Computed values

Li8TeO3 [Pm-3m] was studied in HSE06@PBE, where its computed E_g equals 2.8 eV. Within PBEsol, MgZnSSe [Pmm2] ((010)-plane biaxial strain: +0.8%) is found to have a computed E_g of 2.0 eV. Within HSE06@PBE, antifluorite Li2Se [Fm-3m] is found to have a computed E_g of 3.8 eV. Within GW (G0W0 from PBE), B3N2As [I-4m2] ((001)-plane biaxial strain: +1.6%) is found to have a computed E_g of 1.8 eV. cubic sodium sulfide (under biaxial strain of +2% in the (001) plane, other dimensions fixed) was studied in GW (G0W0 from PBEsol), where its computed E_g equals 4.0 eV. Within PBEsol, GaBAs2 [P-4m2] ((001)-plane biaxial strain: -2%) is found to have a computed E_g of 0.0 eV. Within PBEsol, cristobalite-like boron phosphate ((100)-plane biaxial strain: +3%) is found to have a computed E_g of 7.0 eV. InGaSbP3 [P3m1] (on the lattice of InGaAlP3) was studied in HSE03, where its computed E_g equals 0.0 eV.